GaSc2BN4 (space group P3m1)
functional: DFT-PBEsol
volumetric mass density: 4.106 g/cm3
nearest-neighbor distance averaged over all atoms: 1.853 Å
a-axis lattice constant: 3.188 Å
unit-cell edge length c: 10.41 Å
avg. NN distance at the Sc site (4 neighbors): 2.039 Å

TaWSe2S2 (space group P3m1)
functional: PBE+D3(BJ)
volumetric mass density: 8.399 g/cm3
nearest-neighbor distance averaged over all atoms: 2.479 Å
a-axis lattice constant: 3.290 Å
unit-cell edge length c: 12.38 Å
avg. NN distance at the Ta site (6 neighbors): 2.515 Å

TiSi2O6 (space group C222)
functional: DFT-PBEsol
volumetric mass density: 2.344 g/cm3
nearest-neighbor distance averaged over all atoms: 1.643 Å
a-axis lattice constant: 5.155 Å
unit-cell edge length c: 5.826 Å
avg. NN distance at the Ti site (4 neighbors): 1.801 Å

gold (space group R-3m)
functional: DFT-PBEsol
volumetric mass density: 19.23 g/cm3
nearest-neighbor distance averaged over all atoms: 2.865 Å
a-axis lattice constant: 2.865 Å
unit-cell edge length c: 21.54 Å
avg. NN distance at the Au site (12 neighbors): 2.887 Å
measured: Au (Fm-3m): density = 19.3 g/cm³ (pure)

In4O4SeTe (space group C2/m)
functional: DFT-PBE
volumetric mass density: 6.149 g/cm3
nearest-neighbor distance averaged over all atoms: 2.332 Å
a-axis lattice constant: 13.29 Å
length of lattice vector b: 3.739 Å
unit-cell edge length c: 8.339 Å
∠(a, c) of the conventional cell: 107.9 deg

PrCu3C2 (space group P6/mmm)
functional: DFT-PBE
volumetric mass density: 8.160 g/cm3
nearest-neighbor distance averaged over all atoms: 2.272 Å
a-axis lattice constant: 5.305 Å
unit-cell edge length c: 2.968 Å
avg. NN distance at the Cu site (4 neighbors): 2.133 Å

lithium manganese phosphate (space group P-42_1m)
functional: DFT-PBEsol
remark: not the ground state
volumetric mass density: 2.970 g/cm3
nearest-neighbor distance averaged over all atoms: 1.686 Å
a-axis lattice constant: 4.936 Å
unit-cell edge length c: 7.198 Å
measured: LiMnPO4 (lithiophilite, Pnma): density = 3.34 g/cm³ (specific gravity)

Ru3Rh (space group Pm-3m), +1% biaxial strain in the (110) plane
functional: DFT-PBEsol
volumetric mass density: 12.41 g/cm3
nearest-neighbor distance averaged over all atoms: 2.651 Å
min. Ru–1NN distance: 2.651 Å
longest Ru–X distance (X = first-shell neighbor): 2.692 Å
strain component in the direction normal to (110): -0.526 %

CdHg4SeTe4 (space group R-3m)
functional: DFT (r2SCAN)
volumetric mass density: 9.133 g/cm3
nearest-neighbor distance averaged over all atoms: 2.986 Å
a-axis lattice constant: 4.246 Å
unit-cell edge length c: 52.54 Å
avg. NN distance at the Hg site (6 neighbors): 3.013 Å

NbMo3 (space group Cmmm)
functional: DFT (r2SCAN)
volumetric mass density: 9.767 g/cm3
nearest-neighbor distance averaged over all atoms: 2.723 Å
a-axis lattice constant: 3.184 Å
length of lattice vector b: 4.514 Å
unit-cell edge length c: 9.009 Å
mean first-shell distance at the Mo site: 2.897 Å

Pt4GeSi3 (space group Pm)
functional: DFT (LDA)
volumetric mass density: 12.99 g/cm3
nearest-neighbor distance averaged over all atoms: 2.414 Å
a-axis lattice constant: 5.599 Å
length of lattice vector b: 3.610 Å
unit-cell edge length c: 5.925 Å
∠(a, c) of the conventional cell: 90.18 deg

HfSi2N4 (space group I-42d)
functional: DFT-PBE
volumetric mass density: 6.471 g/cm3
nearest-neighbor distance averaged over all atoms: 1.801 Å
a-axis lattice constant: 7.143 Å
unit-cell edge length c: 5.848 Å
avg. NN distance at the Hf site (4 neighbors): 2.127 Å